Calculated properties

aqueous cleavage of the Al-O bond of Al(OH)2(H2O)-OSi(OH)3 (a cluster model of a silicate of Al) by water, 3 further explicit waters, in pure water, hydrolysis; ωB97M-V/SMD//B3LYP-D4 (remark: this method missed its lab check; the metal has fewer neighbors than in many solids, so may react far more easily than its film; the metal may hold too few waters; ωB97M-V's barriers on metals are below measured ones; forms with a further bridge, which can be much lower, were left out); gas-phase electronic contribution to ΔG‡ at 25 °C: 49.2 kJ/mol; implicit solvation term in ΔG‡ (25 °C): -4.8 kJ/mol; zero-point vibrational energy (ZPVE) contribution to the Gibbs energy of activation at 25 °C: -4.4 kJ/mol; thermal enthalpy component of the free energy barrier at 25 °C: -1.2 kJ/mol; −TΔS‡ at 25 °C: 1.9 kJ/mol
Si-N bond-breaking reaction in wet etching of silicon nitride (modeled as a Si(NH₂)₃-NH₂ cluster) by aqueous HF₂⁻ with NH₄⁺, 3 further explicit waters, etchant at 1 mol/L, its parts already together, associative path; ωB97M-V/SMD//B3LYP-D4 (remark: this method missed its lab check; ωB97M-V's Si-N barriers are far below those from measured etch rates); gas-phase electronic contribution to ΔG‡ at 25 °C: 5.2 kJ/mol; implicit solvation term in ΔG‡ (25 °C): -54.9 kJ/mol; zero-point vibrational energy (ZPVE) contribution to the Gibbs energy of activation at 25 °C: 22.6 kJ/mol; thermal enthalpy component of the free energy barrier at 25 °C: -3.4 kJ/mol; −TΔS‡ at 25 °C: 56.7 kJ/mol